With r2SCAN+rVV10, we obtain for BeGa2I4 (space group Cm) a hole effective mass at 2° from the a axis of 0.47 m_e, a hole effective mass along b of 0.98 m_e and a m* of holes at 2° from the normal to (001) of 2.0 m_e.